Computed values

Task: estimate the PBEsol on r2SCAN geometries result for hafnium diffusion by exchange with a vacancy in Ta₂C (ditantalum carbide) in P-3m1 (on the Ta sublattice, in a pair with one Ta vacancy) (remark: not checked against measurements).
Answer: impurity–vacancy binding energy (positive if attractive) 0.26 eV

Task: estimate the PBEsol on r2SCAN geometries result for silver diffusion by exchange with a vacancy in NbAl₃ (niobium trialuminide) in I4/mmm (on the Al sublattice, in a pair with one Al vacancy) (remark: not checked against measurements).
Answer: impurity–vacancy binding energy (positive if attractive) -0.16 eV

Task: estimate the r²SCAN result for Hf migration by the vacancy mechanism in Ni2Si in Pnma (on Ni's site, paired with a vacancy of Ni, axes b < a < c) (remark: not checked against measurements).
Answer: impurity–vacancy binding energy (positive if attractive) 0.44 eV

Task: estimate the RPBE on r2SCAN geometries result for cadmium diffusion by exchange with a vacancy in NbSi₂ (niobium disilicide) in P6₂22 (on the Si sublattice, in a pair with one Si vacancy) (remark: not checked against measurements).
Answer: impurity–vacancy binding energy (positive if attractive) 0.24 eV

Task: estimate the PBEsol on r2SCAN geometries result for Sc migration by the vacancy mechanism in NiSi in Pnma (on Ni's site, paired with a vacancy of Ni, axes b < a < c) (remark: not checked against measurements; the host rearranges differently round the pair and the lone vacancy; in the lowest pair an atom of Si has filled the Ni vacancy and left its own site empty).
Answer: impurity–vacancy binding energy (positive if attractive) 1.04 eV

Task: estimate the RPBE on r2SCAN geometries result for titanium diffusion by exchange with a vacancy in NbC (niobium(IV) carbide) in Fm-3m (on the Nb sublattice, in a pair with one Nb vacancy) (remark: not checked against measurements; the ideal crystal is unstable in this method).
Answer: impurity–vacancy binding energy (positive if attractive) -0.06 eV

Q: What does RPBE on r2SCAN geometries give for tin diffusion by exchange with a vacancy in TaN (tantalum mononitride) in P-6m2 (on the N sublattice, in a pair with one N vacancy) (remark: not checked against measurements; may not be converged with the cell's size; a structure wasn't relaxed in its final electronic state)?
A: The impurity–vacancy binding energy (positive if attractive) is 0.64 eV.

Task: estimate the r²SCAN result for nickel diffusion by exchange with a vacancy in HfC (hafnium monocarbide) in Fm-3m (on the C sublattice, in a pair with one C vacancy) (remark: not checked against measurements).
Answer: impurity–vacancy binding energy (positive if attractive) 0.14 eV